- cubic O₃Y₂ (No. 206), P_O: DD-RSH-CAM distance from the P atom to its nearest neighbour, O (charge +5) 1.57 Å, displacement of the P atom from the lattice site (charge +5) 2.36 Å, distance from the P atom to its nearest neighbour, O (charge +1) 1.73 Å, displacement of the P atom from the lattice site (charge +1) 1.48 Å, distance from the P atom to its nearest neighbour, Y (charge -1) 2.50 Å, displacement of the P atom from the lattice site (charge -1) 0.59 Å
- wurtzite ZnO (P63mc), P on O's site: hybrid DFT (HSE06) (remark: this charge state isn't settled) distance from the P atom to its nearest neighbour, O (charge +5) 1.58 Å, displacement of the P atom from the lattice site (charge +5) 1.63 Å, distance from the P atom to its nearest neighbour, O (charge +4) 1.57 Å, displacement of the P atom from the lattice site (charge +4) 2.04 Å, distance from the P atom to its nearest neighbour, O (charge +3) 1.65 Å, displacement of the P atom from the lattice site (charge +3) 1.46 Å